DFT results

Formula & Space group & System & Method & Remark & Result \\
\hline
layered hexagonal ZnO with its layers held flat and S on 8.33% of the anion sites & - & unstrained Zn₄₈O₄₄S₄ supercell & HSE06 on r2SCAN+rVV10 geometries & this method missed its lab check & calculated E_gap (counting any defect levels) 2.50 eV \\
a-GaZnO (Ga:Zn = 1:5) & - & O atom (bonded to 4 Zn; 1.84 Å from the defect) at interstitial H (charge +1; as a hydroxyl; nearest metals Zn at 2.4 Å, Zn at 2.4 Å, Zn at 2.5 Å, Zn at 2.5 Å and Zn at 2.7 Å) & r2SCAN & not checked against measurements; a learned potential made the glass; without the cell's charged background, about 0.2 eV higher per unit of positive charge; with the core hole its sign may differ & initial-state O 1s binding energy relative to the average for oxygen in the defect-free film -0.18 eV; defect-induced initial-state shift in the O 1s binding energy of the same atom 0.02 eV \\
aqueous cleavage of the Si-H bond of Si(CH3)3-H (a cluster model of hydrogen-rich SiC or SiCO) by F⁻ & - & 3 additional explicit water molecules, 1 M etchant, associative mechanism & LC-ωPBE-D3(BJ)/SMD//B3LYP-D4 & this method missed its lab check & ΔG‡ at 25 °C (maximum rise in G from the reactants or any prior minimum) 115.6 kJ mol⁻¹; log10 of the per-bond transition state theory rate in s⁻¹ at 25 °C in 1 M etchant -7.5 \\
gold & Fm3̄m & Pt substituting for Au at the (111) coherent twin boundary & r2SCAN (VASP) & - & relaxation volume at a bulk-like site far from the fault plane -2.9 Å3 \\
GaN(10-10), with one F on each top Ga and one H on each top N & - & surface F atom (bonded to Ga, and to Hf of the adsorbate; level with the adsorbate-free surface's top heavy atom) beside reacted HfCl4 (turned into Cl4FHf (with F from the slab, on F and Ga)), 1.01 nm⁻² coverage & PBEsol ΔSCF on r2SCAN+rVV10 geometries & its lab check passed, but had no case like this; other products may be lower & F 1s binding energy (referenced to the vacuum level of the adsorbate-free surface, calibrated to one measured line) 691.56 eV \\
a-GaZnO (Ga:Zn = 5:1) & - & O atom (bonded to 3 Ga; 2.15 Å from the defect) at interstitial H (charge -1; as a hydroxyl; nearest metals Ga at 2.4 Å, Ga at 2.5 Å, Zn at 2.8 Å, Ga at 2.9 Å and Ga at 3.0 Å) & r2SCAN & not checked against measurements; a learned potential made the glass; metals trap two of the electrons; includes a lasting rearrangement of the glass; without the cell's charged background, about 0.2 eV higher per unit of positive charge; with the core hole its sign may differ & initial-state O 1s binding energy relative to the average for oxygen in the defect-free film 0.32 eV; defect-induced initial-state shift in the O 1s binding energy of the same atom 0.04 eV \\
cubic BAs & F-43m & La on B's site next to a vacancy of B, in the lowest form on its migration path & HSE06 & not checked against measurements & relaxation volume ΔV_rel of the -3 charge state, Fermi energy at the valence band edge 28.4 Å3; V_rel (q = -3, EF = CBM) 31.6 Å3 \\
a-C:H with 36 at.% H (modeled as C₉₆H₅₄) & - & reaction C=C + HBr → C(Br)-CH of one molecule with one C=C bond, at one 1.34 Å bond picked as typical, with the attacked C bonded to 1 H and 2 C, and the double bond's other C to 3 C at angles of 114° and 123° to the bond, in the product & r2SCAN+rVV10 & the glass is a bond-switching model & distance from the attacked C to the double bond's other C 1.54 Å; d(C–Br) between the attacked atom and the Br from the molecule 1.99 Å; separation between the incoming molecule's Br and the transferred H 2.21 Å; distance from the double bond's other C to the transferred H 1.08 Å \\